Task: estimate the RPBE on r2SCAN geometries result for Hf solute in molybdenum disilicide (I4/mmm) (chemical-potential range limited by precipitation of the pure elements or by vacancies forming spontaneously, without other compounds as competing phases) (remark: the same calculation in r2SCAN missed its lab check; may not be converged with the cell's size; this route is in doubt).
Answer: activation energy for Mo-vacancy-mediated diffusion at equilibrium under Mo-rich conditions, referenced to the most stable site 9.28 eV and Si-rich equilibrium activation enthalpy of diffusion via V_Mo, with its most stable site as the zero of energy 7.79 eV

Q: What does PBEsol on r2SCAN geometries give for Al solute in trimolybdenum silicide (Pm-3n) (chemical-potential range limited by precipitation of the pure elements or by vacancies forming spontaneously, without other compounds as competing phases) (remark: the same calculation in r2SCAN missed its lab check; this route is in doubt)?
A: The activation energy for Mo-vacancy-mediated diffusion at equilibrium under Mo-rich conditions, referenced to the most stable site is 6.44 eV and the Si-rich equilibrium activation enthalpy of diffusion via V_Mo, with its most stable site as the zero of energy is 3.98 eV.